Computed values

According to GGA-PBEsol, monoclinic ordered WGe<sub>0.5</sub>Si<sub>1.5</sub> (C2/m, monoclinic) (uniaxially strained by +1.5% along [100]) has a longest distance from W to its first shell of neighbours of 2.692 Å and a mean transverse strain of -0.245 %.
According to GGA-PBEsol, orthorhombic W<sub>2</sub>MoS<sub>9</sub> (Cmmm, orthorhombic) (pressurized to 3 GPa) has a longest distance from W to its first shell of neighbours of 2.316 Å and a change in volume of -3.743 %.
According to r²SCAN+D3(BJ), orthorhombic MoSe8TiW2 (Pmm2, no. 25) (0.5 GPa) has a longest distance from W to its first shell of neighbours of 2.533 Å and a change in volume of -1.141 %.
At the GGA-PBEsol level, monoclinic ordered W<sub>0.5</sub>Mo<sub>0.5</sub>Si<sub>2</sub> (P2, monoclinic) (+1.5% (100) biaxial strain) shows a longest distance from W to its first shell of neighbours of 2.681 Å and a strain normal to the (100) plane of -0.719 %.